Computed values

* borophosphosilicate glass with three B and two P to 14 Si (modelled as Si28B6P4O75), reaction B-O + H2O → B-OH + H-O of one molecule with one B-O bond, at one 1.37 Å bond picked as typical, with the attacked B bonded to 3 O, and the leaving O to 1 B and 1 Si at an angle of 138° to the bond, in the product: r²SCAN+rVV10 (remark: the glass is a bond-switching model) distance from the attacked B to the leaving O 2.59 Å, distance from the attacked B to the molecule's O 1.37 Å, distance from the molecule's O to the transferred H 3.42 Å, distance from the leaving O to the transferred H 0.97 Å